orthorhombic Rb3KCl4F4 (space group #38); DFT (LDA) (remark: doubtful: it includes the strain energy of another functional's geometry); formation energy per atom: -2.05 eV/atom
tetragonal AgZn2W (space group #123); DFT-r2SCAN; formation energy per atom: 0.13 eV/atom
rhombohedral GaScO3 (space group #148); DFT-r2SCAN; formation energy per atom: -2.93 eV/atom
orthorhombic InZr3B4 (space group #47); OFR2; formation energy per atom: -0.79 eV/atom
PoAlGaS4 (space group I-4); TM; formation energy per atom: -0.72 eV/atom
monoclinic SbP5 (space group #8); rev-vdW-DF2; formation energy per atom: 0.07 eV/atom
La2Rh2Ag (space group P2/m); BEEF-vdW (remark: doubtful: it includes the strain energy of another functional's geometry); formation energy per atom: -0.61 eV/atom
monoclinic InGaBAlP4 (space group #6); WC (remark: doubtful: it includes the strain energy of another functional's geometry); formation energy per atom: -0.19 eV/atom
rhombohedral SiSbSe3 (space group #148); optB88-vdW; formation energy per atom: -0.37 eV/atom
monoclinic Cd3SbBr2Cl (space group #6); DFT-r2SCAN; formation energy per atom: -0.79 eV/atom
hexagonal ZnMg5O6 (space group #187); DFT-PBEsol; formation energy per atom: -2.54 eV/atom
orthorhombic NbTaF8 (space group #65); MS0 (remark: doubtful: it includes the strain energy of another functional's geometry); formation energy per atom: -2.91 eV/atom
tetragonal AgScY (space group #107); DFT-r2SCAN; formation energy per atom: -0.15 eV/atom
orthorhombic W5Nb3 (space group #25); DFT-r2SCAN; formation energy per atom: 0.08 eV/atom
orthorhombic Zr4N (space group #65); DFT (LDA) (remark: doubtful: it includes the strain energy of another functional's geometry); formation energy per atom: -0.84 eV/atom
monoclinic Sr2Ca2Cd2P2BiSb (space group #8); r2SCAN+SOC; formation energy per atom: -1.01 eV/atom
Hf3TiCN3 (space group Pm-3m); DFT-PBEsol; formation energy per atom: -1.73 eV/atom
TiAg2In (space group P2/m); BEEF-vdW; formation energy per atom: 0.07 eV/atom
monoclinic Ca2Ge3 (space group #12); PET-OMat-S (machine-learned potential); formation energy per atom: -0.32 eV/atom
tetragonal Ga4Al2Ca (space group #139); DFT-HSE06; formation energy per atom: -0.15 eV/atom
Au3In2Sn (space group R32); DFT-PBEsol; formation energy per atom: -0.10 eV/atom
tetragonal ZnPd3Li2 (space group #123); N12; formation energy per atom: -0.45 eV/atom
monoclinic Ga2In2AsP3 (space group #6); DFT-r2SCAN; formation energy per atom: -0.42 eV/atom
orthorhombic PbO2 (space group #58); DFT-PBEsol; formation energy per atom: -0.88 eV/atom [experimental value: PbO2 (β, P42/mnm): formation enthalpy = -66.12 kcal/mol (298 K)]
BiInO3 (space group R3c); DFT (LDA); formation energy per atom: -1.65 eV/atom
cubic Pt3Nb (space group #221); SCAN; formation energy per atom: -0.65 eV/atom
monoclinic BiYK2Se4 (space group #10); r2SCAN+D3(BJ)-ATM (remark: doubtful: it includes the strain energy of another functional's geometry); formation energy per atom: -1.51 eV/atom
trigonal Hf2TaS2Se4 (space group #156); DFT-HSE06 (remark: doubtful: it includes the strain energy of another functional's geometry); formation energy per atom: -1.35 eV/atom
orthorhombic BaAsF (space group #63); SG4; formation energy per atom: -2.31 eV/atom
cubic TaAlO4 (space group #216); RPA@r2SCAN; formation energy per atom: -3.03 eV/atom
rhombohedral Ga2ZnSe2 (space group #166); PET-OMat-S (machine-learned potential); formation energy per atom: -0.29 eV/atom
rhombohedral Ga3ZnZr2 (space group #166); DFT-PBEsol; formation energy per atom: -0.55 eV/atom